Calculated properties

With DFT-PBEsol, we obtain for Zn2Cd2SeTe3 [Amm2] (remark: without LO-TO splitting) a highest phonon wavenumber at q = 0 (without LO–TO splitting) of 186 cm^-1.
Calculations on rhombohedral Ba2NF [R-3m] (4 GPa) with DFT-PBEsol yield a V/N of 21 Å^3/atom.
Calculations on cubic Sr2AuSb [Fm-3m] with PET-MAD-S 1.6 (machine-learned potential) yield a V/N of 31 Å^3/atom.
Calculations on tetragonal HfZrMoGa [P4mm] with DFT-HSE06 yield a frequency of the lowest Γ-point optical mode (negative values denote imaginary frequencies) of 95.66 cm^-1.